DFT results

Calculations on the (010) surface of RbSiH3 (space group P21/m) (13.4 Å film) with DFT-PBEsol yield a surface energy of 0.2 J/m2.

With SCAN, we obtain for Cu3Au-type Pt3Ti (remark: doubtful: the average over energy may be far from the value at the Fermi level itself, and can even change the other way) a density of states within about 0.4 eV of the Fermi level of 0.616 states/eV per atom.

Calculations on Al substituting for Mo (next to 6 Se) in Mo3VSe6Te2 (space group Cm) (1 in 6) with r²SCAN+D3(BJ) yield a density of states within about 0.4 eV of the Fermi level of 0.400 states/eV per atom, a spin polarisation near the Fermi level of 13.47 %, a net spin moment of the cell of 3.924 μB and a largest spin moment on one atom of 1.351 μB.

Calculations on LiNaPb2S3 (space group Cm) with DFT-r2SCAN yield an elastic Debye temperature of 196.4 K.

Calculations on Ba on the La site (BaLa) in Al4Au3GaLa2 (space group C222) (1-in-6 replacement) with DFT-PBEsol yield a substitution energy of 1.1 eV.

Calculations on FHMg4N2 (space group Imma) with DFT-HSE06 (remark: doubtful: the cell and its end members may not have kept one structure) yield an energy of mixing from Mg2NF and Mg2NH in the Fd-3m structure of 4.373 meV/atom.

With DFT-HSE06, we obtain for the (110) surface of AgCu9 (space group P4/mmm) (7.3 Å film) (remark: doubtful: it includes the strain energy of another functional's geometry) a surface energy of 1.3 J/m2.

With DFT-PBEsol, we obtain for the (110) facet of Cs2STe2Zn2 (space group C2/m) (d_slab = 8.2 Å) a theoretical band gap of 2.2 eV.

Calculations on Co2Fe3Pt4 (space group C2/m) with PET-OMat-S (machine-learned potential) yield a volume of 13 Å³/atom.

With r²SCAN+rVV10, we obtain for a neutral Nb vacancy defect (VNb) (next to 12 Mn, 3 Nb and 1 Si) in Mn8Nb3Si (space group P3m1) (periodic cell with 36 atoms) (remark: doubtful) a density of states within about 0.4 eV of the Fermi level of 0.913 states/eV per atom, a spin polarisation near the Fermi level of -7.33 %, a net spin moment of the cell of 20.87 μB and a largest spin moment on one atom of 2.760 μB.

Calculations on In5SbTe9 (space group P31m) with rev-vdW-DF2 yield a formation energy of -0.2 eV/atom.

Calculations on a neutral Na vacancy defect (VNa) (site 2 of 2) in AgF6Na2Tl (space group R3) (30-atom supercell, elemental reference states) with r²SCAN+D3(BJ)-ATM yield a formation energy of 5.0 eV.